Calculated properties

Q: What does HSE give for the Hf_Zr–V_Zr complex in m-ZrO2 (remark: Hf_Zr–v_Zr can rearrange into a lower defect; shallow levels aren't counted)?
A: The q_min (most negative stable charge) is -4 e.

Task: estimate the r2SCAN with HSE06 band edges result for V_Si in CaAl2SiO6 (space group Cc) (at the chemical potential limit most favorable to the defect) (remark: further charges may be stable).
Answer: defect formation energy at the valence band maximum (q = -4) 16.93 eV

Q: What does r²SCAN give for Cu2ZnGeSe2S2 (space group Fmm2)?
A: The Cu–S nearest-neighbor distance is 2.27 angstrom, the Ge–S nearest-neighbor distance is 2.29 angstrom, the Zn–S nearest-neighbor distance is 2.37 angstrom and the Ge–Se nearest-neighbor distance is 2.38 angstrom.

Task: estimate the r2SCAN with HSE06 band edges result for Al_Sn in Ca2SnO4 (space group Imma) (remark: further charges may be stable).
Answer: number of unpaired electrons per defect of charge 0 1 and number of unpaired electrons per defect of charge -1 0.00

Q: What does DD-RSH-CAM give for Ge on Cd's site in chalcopyrite CdGeP2 (space group I-42d)?
A: The E(+/2+) - E_VBM is 0.84 eV, the E_CBM - E(+/2+) is 0.87 eV, the E(0/+) - E_VBM is 1.04 eV and the E_CBM - E(0/+) is 0.66 eV.

Task: estimate the DD-RSH-CAM result for Li on Mg's site in Mg3BN3 (space group P63/mmc) (site 4f at 1/3 2/3 0.12) (remark: further charges may be stable).
Answer: E(−/0) - E_VBM 1.66 eV and E_CBM - E(−/0) 1.88 eV

Q: What does DD-RSH-CAM give for O vacancy in PtP2O6 (space group Pmna) (site 8i at 0.11 0.26 0.83) (remark: further charges may be stable)?
A: The E(−/0) - E_VBM is 4.78 eV, the E_CBM - E(−/0) is 2.38 eV, the E(2−/−) - E_VBM is 6.18 eV and the E_CBM - E(2−/−) is 0.97 eV.

Q: What does r²SCAN give for the (100) surface plane of EuPt4In (space group F-43m) (terminated by a half-occupied layer of In, with 2 Pt beneath)?
A: The E_vac − E_F is 4.58 eV.